With rev-vdW-DF2, we obtain for Sn₂SSe₂Te (No. 156) a bulk modulus B of 35 GPa.
Calculations on L12 Cu₃Al (No. 221) with DFT-HSE06 (remark: without LO-TO splitting) yield an ω_max(Γ) of 283 cm⁻¹.
Calculations on Zn₃BeSeTe₂S (No. 25) with vdW-DF3-opt2 yield a ΔEf of -0.56 eV per atom.
With Stillinger-Weber (force field), we obtain for ordered Cd₀.₂₅Hg₀.₇₅Te (No. 160) (P = 2 GPa) a lowest q = 0 optical phonon frequency ν_opt (minus sign if imaginary) of 27.24 cm⁻¹.
With LAK, we obtain for Ba2Ag (Amm2) (remark: doubtful: it includes the strain energy of another functional's geometry) a ΔEf of -0.11 eV per atom.
Calculations on NiYSi (No. 129) with PET-OMat-S (machine-learned potential) yield a VRH shear modulus G of 51.53 GPa, a VRH Young's modulus of 131.5 GPa, a second-order elastic constant C11 of 170.5 GPa, a second-order elastic constant C12 of 43.08 GPa, a second-order elastic constant C13 of 76.84 GPa and a second-order elastic constant C33 of 145.2 GPa.
Calculations on ordered InP₀.₇₅As₀.₂₅ (No. 215) with DFT-PBEsol (remark: without LO-TO splitting) yield an ω_max(Γ) of 310 cm⁻¹.
With DFT-HSE06, we obtain for Cu₈TiZrSc₂ (No. 139) a magnetic moment of 0.10 Bohr magnetons per atom.